Simulation summary

With HSE06@PBE, we obtain for α-GeTe in No. 160 a theoretical band-gap energy of 0.8 eV. When GeTe (R3m) is measured, the optical gap is 0.8 eV (crystalline, approximate absorption edge, probably Burstein-shifted above the true gap).
With HSE06@PBE, we obtain for a nanosheet of HfZrSnSe6 a conduction band minimum below the vacuum level of 5.3 eV.